With SCAN, we obtain for an atomically thin sheet of WMoS2Te2 (biaxially strained in plane by +3%) an electron affinity (EA) of 4.35 eV. With vdW-DF-C09, we obtain for MnNiF4 in Cmmm a calculated E_g of 0.51 eV. Calculations on PbSi3Ge4 in No. 156 with PBEsol yield a D_calc of 5.119 g/cc, an average nearest-neighbor distance of 2.443 Å, a lattice parameter a of 4.039 Å, a c-axis lattice parameter of 13.36 Å and an average nearest-neighbor distance at the 4-coordinate Pb site of 2.594 Å. With LDA, we obtain for SnSiC2 in No. 186 (+1.5% strain applied along the [11-20] axis) a harmonic mean of the directional hole effective masses of 0.511 m₀. With PBE, we obtain for Bi2RuFeO6 in No. 146 (biaxial ε_∥ = +3%, (0001) plane) a total DOS at the Fermi energy of 0.548 states/eV per atom, a spin polarisation near the Fermi level of 45.85 % and a highest spin magnetic moment among all atomic sites of 3.456 μ_B. With PBEsol, we obtain for Y2GaN3 in No. 139 a heat of formation of -1.17 eV per atom. With AM05, we obtain for Sc3Mn3Sn2 in No. 187 a volume of 18.1 A^3/atom. Calculations on HfSnO4 in No. 65 (-2.4% strain applied along the [100] axis) with HSE06@PBE yield a calculated direct gap E_g,dir of 4.350 eV.